DFT results

| formula | space group | system | functional | result |
|---|---|---|---|---|
| La2CaSe4 | Fd-3m | lattice fixed to that of SrLa2Se4 | MN15 | computed Eg^dir 4.305 eV |
| Li4HF3 | Pm-3m | - | DSH | computed Eg^dir 11.38 eV |
| AuTa2 | Fmmm | - | r²SCAN | average volume per atom 17.6 Å3/atom |
| Sr2Ba2AsSe2I | P2/m | - | B3LYP | compression modulus 32 GPa |